Relaxed structures from a DFT study of these cases:
- bulk wurtzite Al0.86Sc0.14N; ordered alloy with zigzag chains of the rarer cation, stress-free
- bulk rock-salt NbN; stress-free
- a shorted capacitor of wurtzite Al0.86Sc0.14N (0001) between N-ended NbN(111) electrodes; 8 cation planes thick, ordered alloy with zigzag chains of the rarer cation, rock-salt NbN strained to fit the film, single domain

They can include metastable forms, forms that only their symmetry keeps from distorting, and reference structures, such as a clean host or a free molecule. Many lattices were held, and may come from another functional. Learned potentials proposed many of the starting structures, and made any amorphous part.

A periodic stack of film and electrode (48 Al, 84 N, 21 Nb and 8 Sc atoms), relaxed in r2SCAN+rVV10 with its third lattice vector free:
161
Lattice="8.3742 0 0 -4.2013 7.2682 0 2.9646 0.0256 29.8114" pbc="T T T"
Al -1.172 6.177 0.021
Al -0.648 3.182 0.201
Al 4.875 4.204 0.219
N 5.371 1.071 1.773
N 2.463 2.311 1.801
N 1.798 5.178 1.791
N -1.032 6.093 1.887
N -0.588 3.076 2.004
N 4.84 4.186 2.025
Sc 1.786 0.364 2.225
Al 0.678 6.577 2.434
N 4.003 7.226 2.381
Al 7.094 1.396 2.544
Al 4.204 2.449 2.478
Al 1.21 3.504 2.495
Al 3.526 5.471 2.54
Al -1.738 4.504 2.56
N 0.675 6.57 4.343
N 7.005 1.552 4.413
N 4.191 2.412 4.359
N 1.149 3.452 4.379
N -1.787 4.547 4.423
N 3.503 5.3 4.412
N 1.968 0.394 4.503
Sc 4.126 7.252 4.758
Al -1.113 6.234 4.949
Al 5.32 1.049 4.984
Al 2.425 2.148 4.957
Al -0.631 3.152 4.982
Al 4.806 4.103 4.967
Al 1.76 5.14 4.994
N 2.447 2.271 6.846
N -1.063 6.113 6.842
N 5.315 1.046 6.876
N -0.596 3.093 6.875
N 4.836 4.158 6.866
N 1.772 5.183 6.876
N 4.034 7.236 7.02
Sc 1.853 0.365 7.351
Al 7.098 1.412 7.428
Al 1.17 3.494 7.45
Al -1.761 4.48 7.434
Al 3.554 5.46 7.424
Al 4.205 2.474 7.455
Al 0.643 6.566 7.454
N 7.031 1.52 9.323
N 4.188 2.438 9.348
N 6.576 4.533 9.339
N 3.526 5.345 9.321
N 1.14 3.447 9.351
N 0.65 6.569 9.354
N 1.941 0.382 9.528
Sc 4.098 7.253 9.817
Al 5.323 1.059 9.923
Al 2.423 2.166 9.926
Al -0.643 3.145 9.914
Al 4.808 4.126 9.919
Al 1.768 5.141 9.924
Al -1.118 6.197 9.922
N 5.322 1.055 11.835
N 2.45 2.277 11.813
N 7.766 3.091 11.821
N 4.837 4.171 11.832
N 1.789 5.181 11.823
N -1.055 6.094 11.804
N 4.016 7.237 11.97
Sc 1.857 0.358 12.262
Al 7.097 1.42 12.397
Al 4.205 2.479 12.411
Al 1.162 3.497 12.387
Al 6.615 4.481 12.404
Al 3.556 5.462 12.4
Al 0.652 6.561 12.394
N 7.05 1.527 14.286
N 4.182 2.433 14.329
N 1.132 3.447 14.294
N 6.583 4.553 14.319
N 3.542 5.353 14.291
N 0.663 6.561 14.304
N 1.948 0.376 14.375
Al 5.344 1.044 14.849
Al 2.385 2.127 14.848
Sc 4.138 7.264 14.802
Al 7.73 3.158 14.871
Al 4.818 4.126 14.869
Al 1.781 5.129 14.862
Al -1.119 6.247 14.885
N 2.357 2.21 16.742
N 5.333 1.041 16.763
N 7.736 3.131 16.794
N 4.846 4.128 16.802
N 1.808 5.129 16.769
N -1.042 6.198 16.778
N 3.986 7.234 16.917
Al 4.14 2.391 17.22
Al 1.125 3.48 17.325
Al 0.738 6.557 17.342
Al 7.051 1.473 17.389
Al 6.621 4.564 17.359
Al 3.568 5.424 17.368
Sc 1.825 0.365 17.593
N 3.321 1.404 19.15
N 6.305 2.364 19.225
N 1.427 6.543 19.197
N 0.894 3.48 19.258
N 3.801 4.678 19.272
N 6.703 5.356 19.259
N 8.75 0.374 19.436
Nb 4.402 2.634 20.262
Nb 2.044 4.752 20.305
Nb 5.032 5.998 20.266
Nb 6.71 0.635 20.409
Nb 7.394 3.785 20.364
Nb -0.185 6.987 20.444
Nb 1.576 1.826 20.496
N 8.045 2.04 21.567
N 2.891 3.282 21.62
N 5.611 4.19 21.635
N 0.303 5.167 21.567
N 6.243 7.18 21.642
N 5.081 1.267 21.656
N 3.321 6.202 21.662
Nb 3.188 1.455 22.745
Nb 1.042 3.4 22.737
Nb 1.383 6.649 22.729
Nb 8.53 0.446 22.91
Nb 6.401 2.576 22.943
Nb 6.995 5.323 22.95
Nb 4.142 4.523 23.117
N 2.052 4.921 23.879
N 1.552 1.691 24.032
N 5.221 5.945 24.026
N -0.302 7.027 24.028
N 6.808 0.716 24.051
N 4.514 2.792 24.057
N 7.723 3.827 24.123
Nb 8.124 2.044 25.18
Nb 5.252 1.339 25.334
Nb 6.489 6.984 25.423
Nb 1.187 5.058 25.686
N 8.892 0.287 26.29
N 6.311 2.553 26.407
N 3.382 1.294 26.545
N 2.994 4.632 26.527
N 7.341 5.626 26.456
N 1.587 6.833 26.458
N 9.084 3.298 26.672
Nb 3.357 6.443 27.115
Nb 2.612 2.783 27.48
Nb 7.281 3.785 27.501
Sc -1.016 7.167 28.52
N 10.17 1.641 28.974
N 6.559 5.217 29.045
N 3.998 3.418 29.087
N 3.614 6.596 29.103
N 7.222 2.564 29.172
N 1.167 4.515 29.322
N 4.854 0.363 29.539
Al 8.418 1.137 29.671
Al 5.356 2.14 29.728
Al 4.789 5.101 29.705
